| Crystal | Symmetry | Functional | Result | lab value |
|---|---|---|---|---|
| CdCl2-type NiI2 | - | RPBE | static εr 6.9 | static permittivity 6.2 (along c, infrared reflectivity) |
| WTe2 | Pmn2_1 | LAK | W spin moment 0.00 μ_B | - |